Calculated properties

compound & case & functional & remark & shortest Ti–Si bond length [Å] & distance from Ti to its farthest bonded Si neighbor [Å] & interatomic distance of the Ti-Cl bond (substrate to adsorbate) [Å] & interatomic distance of the Ti-W bond (substrate to adsorbate) [Å] \\
\hline
clean (001) face of TiSi2 in the C54 structure & surface Ti atom (bonded to 8 Si, and to Cl and W of the adsorbate; level with the adsorbate-free surface's top heavy atom; one of 2 alike) beside intact adsorbed WCl5, coverage 0.64 × 10¹⁴ cm⁻² & r²SCAN+rVV10 & the thin slab distorts; the surface is metastable, as it has a lower form; at best metastable, as a reacted form is lower & 2.57 & 2.84 & 2.35 & 3.09 \\